Computed values

[DFT-PBEsol] Nb2TaSe6, two-dimensional structure: work function = 5.01 eV
[WC] Ta2GeO2, two-dimensional structure: work function = 5.13 eV
[revPBE] SnSeTe, two-dimensional structure (remark: doubtful): work function = 4.78 eV
[DFT (LDA)] NbSSe, two-dimensional structure: work function = 6.03 eV